DFT results

antifluorite Mg2Pb
functional: r2SCAN
energy of the cheapest swap of two unlike atoms: 2.70 eV

LaZn2Al2 (space group I4/mmm), (103) surface
functional: r2SCAN
surface energy: 1.4 J/m2

cubic Cr3Al(100) surface (space group Pm-3n, no. 223)
functional: RPBE
remark: relaxed again to a volume 15% smaller than its try's
adsorption energy of O by RPBE: -1.71 eV
adsorption energy of C by RPBE: 1.39 eV
adsorption energy of C less that of O by RPBE: 3.10 eV

monoclinic Ce2PbC2 (space group C2/c, no. 15)
functional: r2SCANh
remark: the magnetic order is undecided
net moment: 0.0 μB/atom

triclinic Hf7TiO16 (space group P1, no. 1)
functional: HSE06
net moment: 0.0 μB/atom

YAl2N3 (space group Cmc21), interstitial Se
functional: r2SCAN, against HSE06's band edges
defect's donor level, below the conduction-band bottom: 2.28 eV
defect's acceptor level, above the valence-band top: 3.17 eV
defect's deepest level, from the nearer band edge: 1.11 eV

wurtzite ZnO (space group P63mc), Cu on Zn's site
functional: r2SCAN, against HSE06's band edges
defect's donor level, below the conduction-band bottom: 1.57 eV
defect's deepest level, from the nearer band edge: 0.95 eV

tetragonal Pt5GaSi (space group P4/mmm, no. 123)
functional: r2SCAN
volume: 15 Å³/atom

L12 Mn3Ge (space group Pm-3m)
functional: r2SCAN
energy of formation: -0.1 eV/atom

monoclinic Sb3AsTe6(010) surface (space group Cm, no. 8)
functional: r2SCAN+D4
surface energy: 0.4 J/m2

monoclinic Na2Pb(C2O4)2 (space group C2/c, no. 15)
functional: r2SCAN
volume: 12 Å³/atom

Ti8O9 (space group C2/m), (130) surface
functional: r2SCAN
remark: perhaps lowered by a distortion
surface energy: 1.6 J/m2

cubic Ca48SnGe7O64 (space group Fm-3m, no. 225)
functional: r2SCAN
density: 3.56 g/cm³
energy above competing phases: 63 meV/atom
cohesive energy: 5.56 eV/atom

monoclinic AgAlTeS(110) surface (space group Cc, no. 9)
functional: r2SCAN+rVV10
surface energy: 0.5 J/m2

hexagonal GaHf3N2 (space group P63/mmc, no. 194)
functional: PBEsol
volume: 14 Å³/atom

rhombohedral CuTi2S4(01-15) surface
functional: r2SCAN
surface energy: 0.5 J/m2

trigonal Ge3Te2Se (space group P3m1, no. 156)
functional: HSE06
computed band gap: 0.7 eV

β′-MoO3(001) surface
functional: r2SCAN+U
surface energy: 0.3 J/m2

hexagonal Ti16MnC8As7 (space group P-6m2, no. 187)
functional: r2SCAN
largest atomic moment: 4.01 μB
magnetisation: 0.00 T
size of the spin polarisation at Fermi level: 0.00 %
lead of parallel spins over the best other order: -21 meV per magnetic atom

rhombohedral Er2GaAl3 (space group R-3m, no. 166)
functional: r2SCAN
energy of formation: -0.6 eV/atom

trigonal Sc6B (space group P-31m, no. 162)
functional: r2SCAN
energy of formation: 0.0 eV/atom

cubic Ba24W7O42(SO6) (space group Fm-3m, no. 225)
functional: HSE06
energy of formation: -2.6 eV/atom

orthorhombic Li2NiSiO4 (space group Pmn21, no. 31), neutral oxygen-site vacancy
functional: r2SCAN
change of the net moment by a vacancy: 0.00 μB

BaAuGa (space group P63/mmc), (11-24) surface
functional: r2SCAN
work function: 2.8 eV